| Formula | Case | Method | O-Ir bond distance [Å] | Oxygen–aluminum bond distance to the adsorbate [Å] |
|---|---|---|---|---|
| Ir(111), with a quarter layer of O in fcc hollows (2×2) | surface O atom (bonded to 3 Ir, and to Al of the adsorbate; 0.1 Å above the adsorbate-free surface's top heavy atom) beside intact adsorbed Al(NMe2)3, coverage 0.98 per nm² | r2SCAN+rVV10 | 2.12 | 1.79 |